Relaxed structures from a DFT study of these cases:
- bis(hexafluoroacetylacetonato)copper adsorbed on a full inhibitor layer of (dimethylamino)trimethylsilane (bound by SiMe3(NMe2) + H* → SiC3H9* + C2H7N; 2.8 per nm²) on amorphous SiO2 with 4.1 OH per nm²
- the reaction O-H* + Cu(hfac)2 → O-Cu(hfac)* + Hhfac (Cu(hfac)2 = bis(hexafluoroacetylacetonato)copper) at a full inhibitor layer of (dimethylamino)trimethylsilane (bound by SiMe3(NMe2) + H* → SiC3H9* + C2H7N; 2.8 per nm²) on amorphous SiO2 with 4.1 OH per nm²
- the reaction O-[C3H9Si]* + Cu(hfac)2 → O-Cu(hfac)* + [C3H9Si]hfac (Cu(hfac)2 = bis(hexafluoroacetylacetonato)copper) at a full inhibitor layer of (dimethylamino)trimethylsilane (bound by SiMe3(NMe2) + H* → SiC3H9* + C2H7N; 2.8 per nm²) on amorphous SiO2 with 4.1 OH per nm²
- bis(hexafluoroacetylacetonato)copper adsorbed on a full inhibitor layer of (dimethylamino)trimethylsilane (bound by SiMe3(NMe2) + H* → SiC3H9* + C2H7N; 2.8 per nm²), less one molecule per cell, on amorphous SiO2 with 4.1 OH per nm²
- the reaction O-H* + Cu(hfac)2 → O-Cu(hfac)* + Hhfac (Cu(hfac)2 = bis(hexafluoroacetylacetonato)copper) at a full inhibitor layer of (dimethylamino)trimethylsilane (bound by SiMe3(NMe2) + H* → SiC3H9* + C2H7N; 2.8 per nm²), less one molecule per cell, on amorphous SiO2 with 4.1 OH per nm²
- the reaction O-[C3H9Si]* + Cu(hfac)2 → O-Cu(hfac)* + [C3H9Si]hfac (Cu(hfac)2 = bis(hexafluoroacetylacetonato)copper) at a full inhibitor layer of (dimethylamino)trimethylsilane (bound by SiMe3(NMe2) + H* → SiC3H9* + C2H7N; 2.8 per nm²), less one molecule per cell, on amorphous SiO2 with 4.1 OH per nm²

They can include metastable forms and reference structures, such as a clean host or a free molecule. Learned potentials proposed many of the starting structures, and made any amorphous part.

A slab (C22CuF12H46O64Si33, net moment 1 μB), relaxed in r2SCAN+rVV10 with the first 34 atoms held:
178
Lattice="12.0481 0 0 -0.1842 12.0409 0 0 0 30" pbc="T T F"
H 6.495 8.504 6
H 1.397 2.37 6.221
H 5.891 4.253 6.189
H 11.44 11.547 6.236
O 0.269 11.591 6.618
O 0.771 2.226 6.933
O 8.161 3.645 7.092
H 10.633 4.226 7.212
Si 6.606 3.958 7.436
Si 6.571 8.685 7.449
Si 0.771 0.764 7.654
O 7.192 10.182 7.744
H 2.94 4.14 7.884
Si 9.444 3.98 8.027
O 5.941 2.668 8.148
O 7.549 7.546 8.092
O 5.076 8.57 8.086
O 2.237 0.405 8.21
O 6.488 5.182 8.481
O 9.145 0.083 8.704
O 11.695 0.874 8.784
O 9.067 5.368 8.81
O 3.884 10.753 8.875
O 9.703 2.679 8.951
Si 7.654 6.183 8.968
Si 7.948 10.878 9.001
Si 3.326 0.06 9.346
Si 10.2 1.178 9.301
Si 4.285 9.267 9.312
O 8.806 9.659 9.647
O 2.968 8.441 9.835
O 6.863 11.426 10.101
O 5.329 9.28 10.562
O 2.308 11.819 10.685
Si 3.012 4.3 9.324
O 3.048 5.897 9.433
O 4.475 1.159 9.663
Si 5.357 2.515 9.656
O 4.367 3.733 9.995
O 1.783 3.62 10.137
O 7.366 6.437 10.554
Si 2.863 7.013 10.555
O 6.563 2.654 10.739
O 10.32 1.098 10.912
O 1.407 6.751 11.227
Si 9.213 9.485 11.212
O 10.688 10.063 11.45
O 11.743 3.253 11.576
O 4.141 7.021 11.568
Si 1.315 3.323 11.662
Si 7.109 11.471 11.71
O 9.027 7.98 11.755
Si 10.466 2.342 11.947
O 9.046 3.173 11.851
Si 4.971 8.395 11.906
Si 7.568 2.462 11.987
Si 7.682 7.097 12.007
Si 2.008 0.309 12.125
O 7.869 0.883 12.08
O 8.214 10.385 12.09
O 1.998 1.941 12.195
O 0.314 11.871 12.373
O 6.406 7.985 12.513
O 1.738 4.577 12.629
Si 1.187 6.114 12.707
O 5.889 11.174 12.725
O 3.955 9.249 12.819
Si 11.37 10.675 12.783
O 7.942 6.062 13.212
O 2.77 11.648 13.239
O 11.734 6.08 13.326
O 0.171 9.414 13.333
O 6.991 2.914 13.429
O 10.714 1.852 13.459
O 1.925 7.232 13.64
H 9.165 3.906 13.794
O 10.284 11.322 13.818
Si 3.365 10.287 13.903
Si 1.114 8.508 14.284
Si 5.921 11.349 14.361
Si 10.142 0.747 14.504
O 6.031 0.881 14.65
O 9.027 4.22 14.697
Si 8.506 5.765 14.715
O 8.61 1.198 14.78
Si 7.196 2.001 14.786
O 2.256 9.521 14.795
H 1.732 1.11 14.942
Si 11.395 6.436 14.899
O 4.546 10.698 14.908
H 3.974 3.243 14.953
O 9.814 6.703 14.995
O 7.176 10.677 15.089
O 0.102 7.825 15.344
H 4.822 4.699 15.426
H 0.977 2.578 15.557
F 4.272 7.623 15.736
C 4.273 3.839 15.821
O 11.945 5.262 15.849
H 9.857 9.939 15.824
O 10.861 0.768 15.93
C 1.433 1.63 15.856
O 7.497 6.056 15.945
H 0.134 10.296 15.997
O 6.842 2.759 16.158
H 9.033 8.457 16.232
H 3.357 4.193 16.297
H 4.184 0.623 16.371
H 2.345 1.849 16.404
F 2.516 6.655 16.546
H 5.697 6.297 16.645
C 9.204 9.479 16.569
Si 7.637 10.454 16.682
Si 0.213 0.591 16.8
Si 5.357 2.802 16.937
H 10.571 2.896 16.855
C 3.539 7.468 16.85
C 0.463 10.83 16.884
H 6.101 8.601 16.976
H 1.537 10.677 16.996
H 9.392 4.137 17.105
C 4.59 1.121 17.247
F 3.029 8.642 17.218
H 5.273 10.121 17.285
H 9.084 0.453 17.364
C 10.316 3.728 17.512
Si 11.706 4.954 17.468
H 9.739 9.451 17.517
C 6.198 9.57 17.464
H 7.366 0.723 17.577
O 5.507 6.286 17.61
C 7.966 12.013 17.647
H 5.309 0.449 17.719
Cu 7.951 6.392 17.698
H -0.038 10.365 17.737
H 1.594 3.394 17.808
H 10.489 7.12 17.877
H 3.783 1.261 17.975
C 4.391 6.891 17.968
H 0.161 7.256 18.155
C 1.208 4.301 18.271
H 1.997 5.053 18.264
C 11.351 6.592 18.296
H 10.096 3.323 18.497
H 6.318 9.418 18.534
C 11.998 1.07 18.58
C 5.6 3.429 18.666
H 8.04 11.719 18.699
H 11.869 2.125 18.79
H 6.217 4.31 18.773
O 8.211 7.832 18.868
H 11.123 0.537 18.964
H 4.618 3.648 19.1
O 8.309 5.125 19.053
H 0.815 0.715 19.15
C 3.956 6.996 19.241
H 6.046 2.632 19.266
H 0.991 4.071 19.319
H 11.197 6.471 19.371
H 2.999 7.476 19.4
C 8.555 7.762 20.082
F 9.63 9.861 20.067
C 8.632 5.376 20.239
O 5.839 6.149 20.426
C 4.687 6.526 20.394
F 8.365 3.045 20.622
C 8.718 9.141 20.735
F 7.557 9.81 20.699
C 8.79 6.625 20.832
F 10.291 3.936 21.064
C 8.956 4.136 21.09
F 2.796 5.713 21.582
C 3.858 6.534 21.704
H 9.066 6.701 21.871
F 3.384 7.77 21.956
F 9.109 9.058 22.009
F 8.596 4.309 22.365
F 4.576 6.139 22.745

A slab (C17CuF6H44O62Si33, net moment 1 μB), relaxed in r2SCAN+rVV10 with the first 34 atoms held:
163
Lattice="12.0481 0 0 -0.1842 12.0409 0 0 0 30" pbc="T T F"
H 6.495 8.504 6
H 1.397 2.37 6.221
H 5.891 4.253 6.189
H 11.44 11.547 6.236
O 0.269 11.591 6.618
O 0.771 2.226 6.933
O 8.161 3.645 7.092
H 10.633 4.226 7.212
Si 6.606 3.958 7.436
Si 6.571 8.685 7.449
Si 0.771 0.764 7.654
O 7.192 10.182 7.744
H 2.94 4.14 7.884
Si 9.444 3.98 8.027
O 5.941 2.668 8.148
O 7.549 7.546 8.092
O 5.076 8.57 8.086
O 2.237 0.405 8.21
O 6.488 5.182 8.481
O 9.145 0.083 8.704
O 11.695 0.874 8.784
O 9.067 5.368 8.81
O 3.884 10.753 8.875
O 9.703 2.679 8.951
Si 7.654 6.183 8.968
Si 7.948 10.878 9.001
Si 3.326 0.06 9.346
Si 10.2 1.178 9.301
Si 4.285 9.267 9.312
O 8.806 9.659 9.647
O 2.968 8.441 9.835
O 6.863 11.426 10.101
O 5.329 9.28 10.562
O 2.308 11.819 10.685
Si 3.02 4.302 9.326
O 3.058 5.897 9.453
Si 5.356 2.509 9.649
O 4.471 1.157 9.66
O 4.372 3.729 9.999
O 1.789 3.62 10.137
O 7.336 6.45 10.527
Si 2.864 7.02 10.566
O 6.572 2.618 10.714
O 10.35 1.099 10.912
O 1.404 6.764 11.234
Si 9.175 9.488 11.23
O 10.633 10.086 11.528
O 11.758 3.257 11.593
O 4.127 7.043 11.595
O 9.059 3.19 11.743
Si 1.329 3.326 11.663
O 9.025 7.971 11.741
Si 7.095 11.503 11.714
Si 10.459 2.362 11.926
Si 7.61 2.465 11.934
Si 4.997 8.394 11.925
Si 7.699 7.057 11.981
Si 1.984 0.304 12.116
O 7.94 0.887 12.068
O 8.134 10.353 12.102
O 2.009 1.939 12.192
O 0.271 11.917 12.354
O 6.426 7.935 12.517
O 1.751 4.587 12.625
Si 1.187 6.122 12.712
O 5.844 11.341 12.727
Si 11.346 10.724 12.828
O 4.043 9.263 12.898
O 8.026 5.916 13.055
O 2.702 11.592 13.225
O 11.738 6.054 13.334
O 7.002 2.913 13.359
O 0.195 9.496 13.391
O 10.651 1.928 13.476
O 1.903 7.252 13.651
Si 3.36 10.292 13.942
O 10.286 11.398 13.885
H 4.085 2.563 14.092
H 4.632 4.249 14.077
H 9.887 3.801 14.283
Si 1.111 8.53 14.317
Si 5.885 11.434 14.373
Si 10.13 0.824 14.561
H 1.276 1.178 14.638
Si 8.513 5.633 14.586
C 4.133 3.482 14.676
O 9.1 4.103 14.747
O 6.074 0.948 14.786
Si 7.212 2.102 14.758
O 8.6 1.275 14.885
H 3.109 3.82 14.851
Si 11.342 6.455 14.883
O 9.755 6.663 14.89
O 2.288 9.49 14.864
O 4.484 10.854 14.938
O 7.093 10.611 15.011
O 0.059 7.834 15.333
C 1.535 1.343 15.685
O 7.365 5.779 15.66
H 2.55 0.98 15.836
H 1.526 2.426 15.833
O 11.847 5.298 15.885
H 9.713 9.904 15.904
O 10.867 0.911 15.982
O 6.698 3.075 15.986
H -0.116 10.21 16.027
Si 5.01 3.297 16.297
H 6.101 8.013 16.304
H 9.035 8.32 16.26
C 9.061 9.358 16.587
Si 7.368 10.093 16.583
H 5.248 5.771 16.718
Si 0.246 0.54 16.754
H 4.474 0.948 16.932
C 0.232 10.741 16.91
C 6.059 8.844 17.014
H 5.058 9.279 16.991
Cu 7.427 4.636 17.12
H 1.271 10.461 17.094
C 4.8 4.911 17.216
H 3.721 5.079 17.21
H 10.566 2.961 17.26
C 4.465 1.923 17.42
H 8.265 0.259 17.474
H 9.496 4.322 17.502
Si 11.731 5.158 17.54
H 9.506 9.392 17.582
H 6.524 0.047 17.683
H 1.826 3.896 17.675
H 11.677 10.383 17.747
C 7.302 11.572 17.717
H 3.457 2.111 17.797
C 10.434 3.872 17.842
H 10.232 7.105 17.887
H 6.234 8.428 18.009
H 11.917 7.564 18.125
C 1.354 4.716 18.218
H 2.008 5.589 18.165
H 5.139 1.884 18.278
H 5.094 4.894 18.269
C 11.188 6.769 18.293
O 7.752 6.117 18.351
C 0.221 1.191 18.497
O 7.384 3.344 18.541
H 0.375 2.263 18.588
H 7.46 11.25 18.751
H 10.322 3.608 18.895
H 11.32 0.942 18.979
H 1.013 0.688 19.06
H 1.285 4.425 19.269
H 11.065 6.649 19.375
C 7.871 5.99 19.593
F 8.497 8.289 19.625
C 7.618 3.585 19.753
F 8.737 1.586 20.289
F 6.572 1.566 20.413
C 7.857 4.816 20.35
C 7.974 7.318 20.368
C 7.66 2.316 20.619
F 6.74 7.702 20.743
H 8.011 4.871 21.416
F 8.716 7.193 21.478
F 7.734 2.587 21.929

A slab (C22CuF12H46O64Si33, net moment 1 μB), relaxed in r2SCAN+rVV10 with the first 34 atoms held:
178
Lattice="12.0481 0 0 -0.1842 12.0409 0 0 0 30" pbc="T T F"
H 6.495 8.504 6
H 1.397 2.37 6.221
H 5.891 4.253 6.189
H 11.44 11.547 6.236
O 0.269 11.591 6.618
O 0.771 2.226 6.933
O 8.161 3.645 7.092
H 10.633 4.226 7.212
Si 6.606 3.958 7.436
Si 6.571 8.685 7.449
Si 0.771 0.764 7.654
O 7.192 10.182 7.744
H 2.94 4.14 7.884
Si 9.444 3.98 8.027
O 5.941 2.668 8.148
O 7.549 7.546 8.092
O 5.076 8.57 8.086
O 2.237 0.405 8.21
O 6.488 5.182 8.481
O 9.145 0.083 8.704
O 11.695 0.874 8.784
O 9.067 5.368 8.81
O 3.884 10.753 8.875
O 9.703 2.679 8.951
Si 7.654 6.183 8.968
Si 7.948 10.878 9.001
Si 3.326 0.06 9.346
Si 10.2 1.178 9.301
Si 4.285 9.267 9.312
O 8.806 9.659 9.647
O 2.968 8.441 9.835
O 6.863 11.426 10.101
O 5.329 9.28 10.562
O 2.308 11.819 10.685
Si 3.015 4.292 9.324
O 2.989 5.886 9.471
O 4.469 1.167 9.665
Si 5.365 2.517 9.666
O 4.384 3.751 9.992
O 1.805 3.557 10.115
O 7.32 6.407 10.531
Si 2.822 7.025 10.572
O 6.537 2.63 10.793
O 10.343 1.094 10.906
Si 9.229 9.462 11.202
O 1.366 6.784 11.264
O 11.726 3.291 11.516
O 10.71 9.992 11.5
Si 1.292 3.307 11.63
O 4.114 7.042 11.567
O 9.033 7.944 11.678
Si 7.132 11.452 11.726
O 9.049 3.161 11.791
Si 10.469 2.362 11.922
Si 4.975 8.394 11.908
Si 7.606 2.435 11.999
Si 7.691 7.07 11.95
Si 1.989 0.28 12.128
O 7.914 0.855 12.068
O 8.23 10.352 12.092
O 1.931 1.914 12.201
O 0.323 11.782 12.375
O 6.427 7.975 12.46
O 1.73 4.575 12.582
Si 1.161 6.11 12.738
Si 11.392 10.597 12.835
O 5.976 11.175 12.838
O 4.006 9.248 12.879
H 4.444 5.275 13.087
O 8.03 6.029 13.127
O 2.749 11.613 13.24
O 10.804 1.849 13.407
O 11.748 6.025 13.443
O 0.161 9.338 13.442
O 7.091 2.812 13.488
O 1.951 7.21 13.655
Si 3.359 10.279 13.945
O 10.344 11.29 13.88
H 4.581 2.397 13.956
H 5.927 4.974 13.962
C 4.919 5.378 14.063
H 4.984 6.434 14.318
Si 1.147 8.448 14.372
Si 10.332 0.759 14.507
H 2.913 2.377 14.514
Si 5.965 11.261 14.481
Si 8.271 6.447 14.702
O 8.804 1.173 14.84
C 3.939 2.6 14.812
O 9.766 7.097 14.819
O 6.286 0.747 14.936
Si 7.368 1.945 14.859
H 7.23 8.463 14.936
O 2.277 9.49 14.871
O 4.502 10.771 14.947
H 1.592 4.616 14.99
Si 11.249 6.488 14.952
O 7.163 7.524 15.158
Si 4.004 4.383 15.291
O 7.036 10.36 15.307
O 0.204 7.696 15.454
H 2.141 0.284 15.562
H 4.21 1.915 15.611
O 8.263 5.191 15.677
O 11.227 0.872 15.835
H 7.663 4.416 15.753
C 2.296 4.883 15.775
O 11.336 5.271 15.994
H 2.155 5.931 16.035
O 7.118 2.918 16.097
H 11.229 9.976 16.095
C 1.886 0.534 16.592
H 2.003 4.279 16.634
H 2.069 1.605 16.717
O 4.848 4.595 16.81
F 4.359 7.165 16.785
Si 0.121 0.143 16.999
C 11.647 10.349 17.031
Si 7.155 10.422 17.003
H 9.313 11.558 17.022
H 8.842 8.653 17.083
H 2.579 0.001 17.248
H 8.272 0.741 17.238
H 10.363 2.627 17.168
H 0.519 9.793 17.226
H 8.971 3.697 17.315
H 4.776 9.934 17.506
H 5.044 11.677 17.499
C 8.352 11.755 17.494
Si 11.014 4.972 17.599
H 7.277 7.994 17.55
C 7.922 8.865 17.629
C 9.946 3.463 17.729
H 10.939 10.094 17.823
C 5.487 10.717 17.774
Cu 6.815 2.512 17.866
C 4.36 5.072 17.907
C 4.228 6.604 17.985
H 9.207 6.61 17.951
H 10.795 7.376 18.091
O 4.698 2.196 18.189
H 1.044 3.745 18.303
C 10.219 6.477 18.33
F 3.037 6.972 18.491
C 0.515 4.654 18.59
H 1.213 5.489 18.552
H 8.491 11.701 18.575
C 11.799 0.818 18.697
H 8.187 9.012 18.681
H 0.04 1.861 18.824
H 9.844 3.154 18.774
F 5.173 7.11 18.789
O 7.075 4.222 18.864
H 5.613 10.714 18.861
H 10.746 0.721 18.965
C 4.083 2.905 18.99
C 3.978 4.326 18.985
H 0.332 0.227 19.412
O 6.994 1.462 19.392
H 10.167 6.404 19.419
H 0.206 4.527 19.633
F 3.084 0.923 19.847
H 3.528 4.823 19.833
F 7.54 6.613 19.877
C 7.295 4.248 20.096
C 3.416 2.166 20.175
C 7.275 1.866 20.554
F 2.323 2.795 20.627
C 7.337 5.645 20.752
C 7.44 3.172 20.98
F 8.541 0.003 21.226
F 4.3 2.108 21.197
F 6.158 5.866 21.368
F 6.211 11.931 21.504
C 7.446 0.711 21.551
F 8.299 5.71 21.688
H 7.653 3.368 22.019
F 7.59 1.14 22.808

A slab (C14CuF6H36O62Si32, net moment 1 μB), relaxed in r2SCAN+rVV10 with the first 34 atoms held:
151
Lattice="12.0481 0 0 -0.1842 12.0409 0 0 0 30" pbc="T T F"
H 6.495 8.504 6
H 1.397 2.37 6.221
H 5.891 4.253 6.189
H 11.44 11.547 6.235
O 0.269 11.591 6.618
O 0.771 2.226 6.933
O 8.161 3.645 7.092
H 10.633 4.226 7.212
Si 6.606 3.958 7.436
Si 6.571 8.685 7.449
Si 0.771 0.764 7.654
O 7.192 10.182 7.744
H 2.94 4.14 7.884
Si 9.444 3.98 8.027
O 5.941 2.668 8.148
O 7.549 7.546 8.092
O 5.076 8.57 8.086
O 2.237 0.405 8.21
O 6.488 5.182 8.481
O 9.145 0.083 8.704
O 11.695 0.874 8.784
O 9.067 5.368 8.81
O 3.884 10.753 8.875
O 9.703 2.679 8.951
Si 7.654 6.183 8.968
Si 7.948 10.878 9.001
Si 3.326 0.06 9.346
Si 10.2 1.178 9.301
Si 4.285 9.267 9.312
O 8.806 9.659 9.647
O 2.968 8.441 9.835
O 6.863 11.426 10.101
O 5.329 9.28 10.562
O 2.308 11.819 10.685
Si 3.001 4.306 9.335
O 2.988 5.899 9.503
O 4.469 1.167 9.664
Si 5.359 2.523 9.661
O 4.371 3.75 9.984
O 1.79 3.609 10.161
O 7.316 6.457 10.526
Si 2.834 7.037 10.608
O 6.543 2.667 10.769
O 10.372 1.109 10.898
Si 9.191 9.481 11.216
O 1.406 6.806 11.356
O 10.692 9.99 11.434
O 11.747 3.292 11.604
O 4.115 7.063 11.618
Si 1.313 3.332 11.687
O 9.009 7.969 11.747
Si 7.122 11.514 11.709
O 9.075 3.192 11.761
Si 10.474 2.357 11.938
Si 4.98 8.416 11.929
O 7.984 0.895 11.962
Si 7.631 2.463 11.954
Si 7.672 7.081 11.966
Si 1.996 0.317 12.115
O 8.174 10.369 12.097
O 1.989 1.944 12.219
O 0.301 11.864 12.281
O 6.41 7.951 12.532
O 1.741 4.579 12.668
Si 11.469 10.594 12.708
Si 1.198 6.111 12.819
O 5.891 11.408 12.763
O 4.04 9.305 12.896
O 7.977 5.938 13.062
O 0.411 9.388 13.152
O 2.713 11.644 13.256
O 10.756 1.761 13.404
O 7.111 2.797 13.45
O 11.757 6.069 13.484
O 1.956 7.181 13.801
O 10.429 11.154 13.824
Si 3.372 10.336 13.953
Si 1.171 8.537 14.297
Si 10.272 0.602 14.423
Si 5.914 11.452 14.411
Si 8.64 5.649 14.499
O 8.696 0.871 14.632
O 9.441 4.27 14.613
Si 7.446 1.897 14.794
O 9.674 6.851 14.875
O 2.303 9.528 14.879
O 6.159 0.926 14.964
Si 11.285 6.607 14.964
O 7.104 10.542 14.977
O 4.51 10.859 14.951
H 9.023 3.659 15.269
O -0.005 8.025 15.287
H 1.793 1.793 15.373
H 6.346 8.009 15.581
O 7.423 5.595 15.652
O 11.009 0.726 15.828
H 0.771 3.117 15.948
H 6.986 6.431 15.884
O 7.757 2.858 16.028
H 9.577 9.004 16.064
O 11.67 5.618 16.172
C 1.303 2.213 16.258
Si 7.353 10 16.522
H 1.505 11.095 16.523
C 6.351 8.425 16.597
H 9.715 10.644 16.701
Cu 6.629 4.1 16.782
H 5.307 8.631 16.839
C 9.159 9.708 16.783
Si 0.13 0.947 16.963
H 2.089 2.507 16.955
H 6.721 7.705 17.327
C 0.796 11.371 17.304
H 0.065 10.562 17.392
O 5.628 2.693 17.64
H 5.664 11.442 17.605
H 7.444 0.148 17.69
O 5.706 5.464 17.709
H 9.517 4.295 17.791
Si 11.522 5.76 17.824
H 9.316 9.316 17.792
C 6.724 11.238 17.757
H 9.066 6 17.935
H 11.179 8.228 17.881
F 3.855 0.728 17.969
H 1.738 4.939 18.148
H 0.818 7.808 18.134
F 3.519 7.222 18.152
H 1.349 11.419 18.245
C 9.782 5.242 18.269
H 10.667 2.362 18.355
C 11.841 7.511 18.365
C 11.264 1.462 18.506
C 4.714 2.874 18.479
H 0.61 3.626 18.475
C 0.776 4.692 18.603
C 4.793 5.286 18.566
H 10.577 0.655 18.778
H 6.847 10.855 18.775
C 4.066 1.569 18.978
C 4.261 4.085 19.005
C 4.215 6.599 19.115
H 9.662 5.123 19.349
H 11.931 1.626 19.355
H 11.704 7.597 19.447
F 5.196 7.416 19.514
F 2.888 1.793 19.586
H 3.464 4.087 19.729
H 0.845 4.906 19.673
F 4.877 0.975 19.866
F 3.394 6.402 20.153

A molecule (C8F6H10O2Si), relaxed in r2SCAN+rVV10:
27
C8F6H10O2Si
Si 0.433 -0.784 -1.348
C -1.027 -0.933 -2.472
H -0.702 -0.908 -3.515
H -1.539 -1.884 -2.311
H -1.738 -0.125 -2.309
C 1.3 0.855 -1.406
H 2.03 0.946 -0.598
H 0.605 1.691 -1.344
H 1.85 0.94 -2.346
C 1.632 -2.175 -1.626
H 2.485 -2.109 -0.947
H 2.015 -2.158 -2.649
H 1.151 -3.142 -1.467
F 0.299 -2.458 2.549
C 0.831 -1.243 2.367
F 2.07 -1.414 1.867
F 0.951 -0.659 3.564
C -0.005 -0.43 1.388
O -0.13 -1.045 0.242
C -0.544 0.752 1.764
C -1.4 1.548 0.911
C -2.001 2.792 1.616
F -2.784 3.49 0.805
F -2.723 2.424 2.692
F -1.013 3.599 2.052
O -1.681 1.336 -0.249
H -0.365 1.092 2.773

A slab (C19CuF12H38O64Si32, net moment 1 μB), relaxed in r2SCAN+rVV10 with the first 34 atoms held:
166
Lattice="12.0481 0 0 -0.1842 12.0409 0 0 0 30" pbc="T T F"
H 6.495 8.504 6
H 1.397 2.37 6.221
H 5.891 4.253 6.189
H 11.44 11.547 6.236
O 0.269 11.591 6.618
O 0.771 2.226 6.933
O 8.161 3.645 7.092
H 10.633 4.226 7.212
Si 6.606 3.958 7.436
Si 6.571 8.685 7.449
Si 0.771 0.764 7.654
O 7.192 10.182 7.744
H 2.94 4.14 7.884
Si 9.444 3.98 8.027
O 5.941 2.668 8.148
O 7.549 7.546 8.092
O 5.076 8.57 8.086
O 2.237 0.405 8.21
O 6.488 5.182 8.481
O 9.145 0.083 8.704
O 11.695 0.874 8.784
O 9.067 5.368 8.81
O 3.884 10.753 8.875
O 9.703 2.679 8.951
Si 7.654 6.183 8.968
Si 7.948 10.878 9.001
Si 3.326 0.06 9.346
Si 10.2 1.178 9.301
Si 4.285 9.267 9.312
O 8.806 9.659 9.647
O 2.968 8.441 9.835
O 6.863 11.426 10.101
O 5.329 9.28 10.562
O 2.308 11.819 10.685
Si 3.015 4.302 9.327
O 3.049 5.898 9.446
O 4.472 1.16 9.661
Si 5.357 2.514 9.656
O 4.373 3.738 9.992
O 1.796 3.619 10.15
O 7.29 6.452 10.516
Si 2.868 7.017 10.564
O 6.542 2.636 10.759
O 10.338 1.099 10.907
Si 9.213 9.478 11.211
O 1.42 6.771 11.25
O 10.694 10.01 11.503
O 11.733 3.279 11.551
O 4.143 7.036 11.582
O 9.038 3.185 11.75
Si 1.301 3.325 11.667
O 9.008 7.96 11.703
Si 7.114 11.473 11.72
Si 10.449 2.375 11.914
Si 7.67 7.081 11.944
Si 4.972 8.406 11.92
Si 7.598 2.459 11.967
Si 1.995 0.291 12.131
O 7.9 0.877 12.069
O 8.205 10.367 12.091
O 1.96 1.926 12.2
O 0.317 11.814 12.382
O 6.411 7.967 12.53
O 1.71 4.581 12.644
Si 1.188 6.131 12.726
Si 11.378 10.629 12.834
O 5.918 11.21 12.785
O 3.985 9.254 12.876
O 7.984 5.957 13.05
O 11.722 6.153 13.305
O 2.75 11.628 13.254
O 10.694 1.876 13.42
O 7.065 2.866 13.442
O 0.158 9.373 13.436
O 1.948 7.219 13.681
O 10.301 11.314 13.852
Si 3.351 10.286 13.954
Si 1.135 8.471 14.367
Si 5.929 11.313 14.432
Si 10.21 0.762 14.489
Si 8.353 6.154 14.625
H 4.309 3.527 14.66
O 9.716 7.032 14.727
O 6.089 0.839 14.813
O 8.665 1.142 14.822
Si 7.259 1.944 14.781
H 5.243 5.024 14.786
Si 11.244 6.526 14.836
H 6.653 7.568 14.883
O 2.257 9.512 14.876
H 1.967 1.689 15.01
O 4.517 10.731 14.957
O 7.116 10.508 15.148
H 0.916 3.11 15.171
C 4.65 4.301 15.352
O 8.735 4.77 15.361
O 7.127 6.894 15.381
O 0.148 7.726 15.424
C 1.441 2.327 15.725
H 8.062 4.146 15.709
H 3.764 4.82 15.724
H 10.548 4.748 15.849
O 11.386 5.242 15.811
O 11.028 0.875 15.851
O 7.044 2.911 16.061
H 9.921 10.151 16.218
H 2.196 2.82 16.341
H 9.268 8.545 16.543
H 1.224 11.205 16.699
Si 0.252 1.368 16.78
Si 5.637 3.571 16.75
Si 7.518 10.298 16.773
F 2.857 7.439 16.937
C 9.231 9.589 16.851
H 4.388 1.425 16.955
H 6.204 8.209 17.169
H 8.525 0.544 17.367
F 2.031 5.501 17.442
H 6.766 0.439 17.521
H 6.778 5.646 17.488
H 5.231 9.661 17.45
C 0.824 11.856 17.48
C 4.693 2.231 17.626
C 6.225 9.222 17.57
H 11.186 3.355 17.747
C 7.516 11.935 17.663
C 2.348 6.707 17.934
H 9.582 9.662 17.885
C 6.252 4.822 17.97
H 0.043 11.295 18.008
C 11.603 2.427 18.144
H 3.791 2.66 18.073
H 11.857 5.821 18.09
H 1.821 0.024 18.18
F 9.487 5.665 18.224
H 5.279 1.802 18.44
H 5.419 5.248 18.533
C -0.085 6.768 18.595
C 1.145 7.414 18.579
H 6.425 9.148 18.642
H 10.8 1.904 18.67
H 6.93 4.35 18.686
H 7.615 11.735 18.733
H 0.323 2.697 18.875
F 3.31 6.536 18.852
F 8.487 7.373 19.103
O 1.443 8.54 19.063
C 9.539 6.565 19.218
C 10.86 7.356 19.201
O 10.796 8.469 19.79
Cu 0.215 9.678 19.973
F 3.875 0.649 20.321
F 9.429 5.898 20.379
F 9.323 0.864 20.527
O 1.723 10.677 20.599
O 10.998 10.997 20.552
C 11.488 0.062 21.072
C 1.659 11.821 21.121
C 0.709 0.547 21.372
C 3.225 0.363 21.461
C 10.269 0.915 21.466
F 10.592 2.199 21.663
H 0.813 1.52 21.823
F 3.771 11.526 22.148
F 3.142 1.491 22.179
F 9.748 0.439 22.608
